Simulation summary

## amorphous Y₂O₃ with one added Ru atom, averaged over the lowest-energy site in each cell
DD-PBE0 on r²SCAN geometries results
remark: not checked against measurements; a learned potential made the glass
transition level (3+/4+) above Ev: 1.88 eV
triple donor level (2+/3+) above Ev: 2.62 eV
double donor level (+/2+) above Ev: 3.78 eV
donor level (0/+) above Ev: 3.88 eV

## product complex of the gas-phase silylation Nb(N(CH₃)₂)5 + Si₂H₆ → Nb(N(CH₃)₂)4(SiH₃) + SiH₃N(CH₃)₂, singlet spin state
ωB97M-V//ωB97X-D3(BJ) results
remark: not checked against measurements
relative enthalpy ΔH at 298 K (isolated reactants taken as zero): -17.7 kJ/mol

## oxidation of the Ge–Ge bond in the germanium cluster model Ge(GeH₃)₂(OH)–GeH₃ by peracetic acid in aqueous solution, 3 additional explicit water molecules, 1 M etchant, single-step oxidation
r²SCAN-D4/SMD//B3LYP-D4 results
remark: this method missed its lab check
free-energy barrier relative to infinitely separated reactants, 2 Ge-O bonds form, Ge-Ge breaks, O-O breaks, H transfer, 25 °C: 79.6 kJ/mol

## gas-phase protolysis Ti(N(CH3)2)3Cp + HI → Ti(N(CH3)2)2CpI + HN(CH3)2
ωB97X-D3(BJ) results
TS entropy at 298 K and 1 bar relative to separated reactants (singlet pathway, step 2 of 2): -186.6 J/(mol K)
ΔZPE‡ relative to separated reactants (singlet path, step 2 of 2): 28.2 kJ/mol

## Si substituting for Co at the coincidence interface of B20 CoSi(001) with O-terminated α-quartz SiO2(0001), substituting for Co 1.7 Å from the interface plane, one antisite atom per 1.54 nm², matched at 8:7 surface cells, rotated by 0°, SiO2 strained by 2.9% and 1.8%
r²SCAN results
remark: not checked against measurements; an idealized interface, with no sites tried inside the SiO2; the partner has distorted; r2SCAN probably overstates its magnetism; the host has moments that may be an artifact; the interface was relaxed in a higher electronic state
E_seg relative to a substitutional site in bulk CoSi (negative if bound): -3.14 eV

## pristine Mo(110), band of the Si-H stretch of SiH bonded to three Mo (2 modes per cell) at the reacting site after the step Si2H6 → SiH3* + SiH3*, in-plane cell area of 1.1 nm²
r²SCAN+rVV10 results
remark: not checked against measurements; the product may have lower forms
out-of-plane IR intensity per cell: 68 km/mol

## free-standing (011) slab of polar orthorhombic (Pca21) HfO₂ with 12 cation layers, polarized along c, with F⁻ adsorbates on the positive surface and fluorine substituted for oxygen on the negative, each at a coverage of 1 per 37 Å²
r²SCAN+rVV10 results
remark: not checked against measurements; the bare film is only metastable
formation energy per surface charge pair from the bare film and HF, with H₂O as byproduct (negative values are favorable): -4.865 eV
ΔIP vs. bare film (bulk VBM reference, mean of both surfaces): 1.25 eV

## 4H-SiC, Si_C–Ti_Si, 4H phase, net charge +3, total spin 1/2, k sites of the carbon and silicon sublattices, approximate point group Cs
PBEsol on HSE06 geometries results
remark: the ground state is unsure
summed spin population Σρ(C): 0.20 electrons
summed spin population Σρ(Si): 0.28 electrons
summed spin population Σρ(Ti): 0.52 electrons